Calculated properties

crystal  symmetry  case  functional  result
Nb3Ir  Pm-3n  -  PBEsol  K_0 239 GPa
delafossite PdCoO2  #166  (11-20)-oriented surface, 8.6 Å slab  PBEsol  electronic density of states near the Fermi level (within about 0.2 eV) 0.622 states/eV per atom